Calculated properties

[PBEsol (partly with r2SCAN force constants) + T-matrix and Boltzmann transport] zincblende boron phosphide (space group F-43m, cubic), Ga atom occupying a B lattice site (Ga(B)), charge state 0, 1×10²⁰ defects per cm³ (remark: the same calculation in r2SCAN missed its lab check): reduction of the lattice thermal conductivity at 300 K = 66 %, added thermal resistivity at 300 K = 3.9 m K/kW
[PBEsol (partly with r2SCAN force constants) + T-matrix and Boltzmann transport] zincblende boron arsenide, Cl atom occupying an As lattice site (Cl(As)), charge q = 0, 2S = 2, n_def = 1×10²⁰ cm⁻³ (remark: the same calculation in r2SCAN missed its lab check; leaves out scattering by the defect's spin or reorientation; from a small supercell, whose images affect the defect strongly): reduction of the lattice thermal conductivity at 300 K = 90 %, added thermal resistivity at 300 K = 6.8 m K/kW